First-principles data

Formula; Symmetry; System; Theory; Remark; Result
orthorhombic Ag3SeF2; Immm; -; SOGGA11; -; density of electronic states g(E) within roughly 0.4 eV on either side of the Fermi level 0.247 states/eV per atom
monoclinic Zr3Ca2O8; C2/m; (100)-oriented surface, 5.2 Å film; r²SCAN; -; surface energy per unit area 0.82 J m⁻²
monoclinic NiPtTi6Si8; Pm; neutral Pt-on-Si antisite (site 4 of 8), 32-atom cell; HSE; -; density of electronic states g(E) within roughly 0.4 eV on either side of the Fermi level 0.437 states/eV per atom
K3Ag3Sb2; R-3m; -; vdW-DF3-opt2; -; average volume per atom 30.1 Å³ per atom
hexagonal AuNiMn4N2; P-6m2; -; GGA-PBEsol; -; "lattice constant a 2.800 Å; lattice constant c 12.59 Å; ρ 9.777 g/cc; avg. NN distance r_NN 2.109 Å; closest atom–atom distance 1.925 Å"
monoclinic Zr3S3Se2Te; Cm; 2D form, 1 layer; TASK; doubtful; electron affinity 4.74 eV
TiTaMn; -; (110) film, about 11 Å thick, with V for the outermost Mn; HSE; -; density of electronic states g(E) within roughly 0.2 eV on either side of the Fermi level 0.661 states/eV per atom
Zr2TiSe6; P-31m; sheet, 2 layers; HSE06+D3; -; calculated energy band gap 0.77 eV
monoclinic V2MgO6; C2/m; neutral interstitial O, 27-atom cell; optPBE-vdW; -; "calculated largest eigenvalue gap in the neighborhood of the Fermi level 2.075 eV; calculated ε(lowest unoccupied) − ε(highest occupied) 2.075 eV"
Ca3Cu2Mn2Sb4; P-3m1; neutral Sb vacancy (3-fold site), 33-atom cell; GGA-PBEsol; -; "density of electronic states g(E) within roughly 0.4 eV on either side of the Fermi level 0.397 states/eV per atom; total magnetic moment per cell 0.070 Bohr magnetons; max. atomic spin moment m_s 3.776 Bohr magnetons; spin polarisation in the vicinity of the Fermi level -0.49 %"
Ir3Rh5; P4/mmm; (110) surface, 3.8 Å film; r²SCAN; -; vacuum work function 5.40 eV
orthorhombic K2RbCl3; Immm; (010)-oriented surface, 6.4 Å film; PBE0@PBE; -; electron affinity 0.73 eV
trigonal Al3NbTi2; P-3m1; Ta at the Nb position, 1 in 6; LDA; doubtful: it includes the strain energy of another functional's geometry; substitution energy E_sub 0.16 eV
orthorhombic Pb3O4; Pbam; Lu at the Pb position (site 2 of 2), 1 in 12; HSE; -; substitution energy E_sub -4.29 eV
BaCdAsF; P4/nmm; -; GGA-PBEsol; -; average volume per atom 22.7 Å³ per atom
M'-type TaGdO4; -; La at the Ta position, 1 in 4; r²SCAN; -; "total magnetic moment per cell 26 Bohr magnetons; max. atomic spin moment m_s 6.744 Bohr magnetons"